Formula  Symmetry  Functional  Average Bader volume of La [Å3]  Average Bader volume of Co [Å3]  Average Bader volume of Ni [Å3]
monoclinic La3Co2Ni4  C2/m, #12  r2SCAN  22.0  17.8  18.4